DFT results

1. tetragonal La4PtZn3 in P4/mmm, #123: r2SCAN meta-GGA mean La Bader volume 24.4 Å³, mean Pt Bader volume 29.8 Å³, mean Zn Bader volume 26.9 Å³
2. orthorhombic Ba4CaCu2O6(CO3) in Amm2, #38: r²SCAN+U (remark: Its Cu is formally divalent, but has no moment here. Opposed spins weren't tried, and may lie lower and have a far wider gap, so this state and its values may be false) mean Ba Bader volume 24.5 Å³, mean Ca Bader volume 10.4 Å³, mean Cu Bader volume 15.5 Å³, mean C Bader volume 3.5 Å³, mean O Bader volume 14.4 Å³
3. monoclinic ZrTaS4 in P2/m, #10: r²SCAN+rVV10 mean Zr Bader volume 12.2 Å³, mean Ta Bader volume 12.3 Å³, mean S Bader volume 25.3 Å³
4. LiLaBi2 in P4/nmm: r²SCAN+rVV10 mean Li Bader volume 3.9 Å³, mean La Bader volume 25.0 Å³, mean Bi Bader volume 42.0 Å³
5. orthorhombic SnBi in Imm2, #44: r²SCAN+rVV10 mean Sn Bader volume 28.6 Å³, mean Bi Bader volume 32.1 Å³
6. monoclinic Cs2KTlF6 in C2/m, #12: r2SCAN meta-GGA mean Cs Bader volume 36.3 Å³, mean K Bader volume 18.0 Å³, mean Tl Bader volume 14.7 Å³, mean F Bader volume 17.0 Å³
7. monoclinic TiPd8Sn2 in C2/m, #12: r2SCAN meta-GGA mean Ti Bader volume 9.8 Å³, mean Pd Bader volume 16.8 Å³, mean Sn Bader volume 15.8 Å³
8. cubic Y3GaO in Pm-3m, #221: r2SCAN meta-GGA mean Y Bader volume 17.9 Å³, mean Ga Bader volume 37.1 Å³, mean O Bader volume 12.3 Å³
9. triclinic Tl2HgZn2I6 in P-1, #2: r²SCAN+rVV10 mean Tl Bader volume 32.3 Å³, mean Hg Bader volume 38.8 Å³, mean Zn Bader volume 15.0 Å³, mean I Bader volume 46.4 Å³
10. hexagonal Y3RhAu2In3 in P-62m, #189: r2SCAN meta-GGA mean Y Bader volume 15.8 Å³, mean Rh Bader volume 23.1 Å³, mean Au Bader volume 30.1 Å³, mean In Bader volume 23.0 Å³
11. cubic PdPtCuGe in F-43m, #216: r2SCAN meta-GGA mean Pd Bader volume 15.1 Å³, mean Pt Bader volume 18.0 Å³, mean Cu Bader volume 10.4 Å³, mean Ge Bader volume 12.5 Å³
12. tetragonal BaRh4Sb2O12 in I4/m, #87: r2SCAN meta-GGA mean Ba Bader volume 26.4 Å³, mean Rh Bader volume 11.7 Å³, mean Sb Bader volume 9.5 Å³, mean O Bader volume 12.2 Å³
13. monoclinic Sc2Pt2GaAl3 in Cm, #8: r2SCAN meta-GGA mean Sc Bader volume 11.5 Å³, mean Pt Bader volume 32.5 Å³, mean Ga Bader volume 18.3 Å³, mean Al Bader volume 10.3 Å³
14. monoclinic Rh4SnSi3 in Pm, #6: r2SCAN meta-GGA mean Rh Bader volume 17.3 Å³, mean Sn Bader volume 16.1 Å³, mean Si Bader volume 11.6 Å³
15. trigonal Rb3KMn2Cl8 in P-3m1, #164: r²SCAN+U+rVV10 mean Rb Bader volume 31.6 Å³, mean K Bader volume 18.6 Å³, mean Mn Bader volume 14.0 Å³, mean Cl Bader volume 38.2 Å³
16. Y2TiS5 in Pnma: r2SCAN meta-GGA mean Y Bader volume 14.0 Å³, mean Ti Bader volume 9.2 Å³, mean S Bader volume 23.5 Å³
17. La2SiO4Se in Pbcm: r2SCAN meta-GGA mean La Bader volume 18.9 Å³, mean Si Bader volume 2.8 Å³, mean O Bader volume 14.0 Å³, mean Se Bader volume 33.5 Å³
18. orthorhombic lithium tantalate in Pnma, #62: r2SCAN meta-GGA mean Li Bader volume 2.8 Å³, mean Ta Bader volume 9.5 Å³, mean O Bader volume 12.8 Å³
19. tetragonal Cr3MnNi12 in P4/mmm, #123: r2SCAN meta-GGA mean Cr Bader volume 9.7 Å³, mean Mn Bader volume 10.0 Å³, mean Ni Bader volume 11.4 Å³
20. tetragonal Ni9Zn2Al in P4/mmm, #123: r2SCAN meta-GGA mean Ni Bader volume 11.8 Å³, mean Zn Bader volume 10.4 Å³, mean Al Bader volume 4.9 Å³
21. orthorhombic CaBi2(O2)(PO4)2 in Fdd2, #43: r2SCAN meta-GGA mean Ca Bader volume 12.9 Å³, mean Bi Bader volume 18.0 Å³, mean P Bader volume 2.8 Å³, mean O Bader volume 16.0 Å³
22. VCrMnSi in F-43m: r2SCAN meta-GGA mean V Bader volume 9.8 Å³, mean Cr Bader volume 10.9 Å³, mean Mn Bader volume 11.9 Å³, mean Si Bader volume 14.4 Å³
23. orthorhombic TaFeSi in Cmcm, #63: r2SCAN meta-GGA mean Ta Bader volume 14.4 Å³, mean Fe Bader volume 11.9 Å³, mean Si Bader volume 14.2 Å³
24. tetragonal BiCuCr2O8 in I-4m2, #119: r²SCAN+U mean Bi Bader volume 15.6 Å³, mean Cu Bader volume 11.7 Å³, mean Cr Bader volume 7.1 Å³, mean O Bader volume 14.5 Å³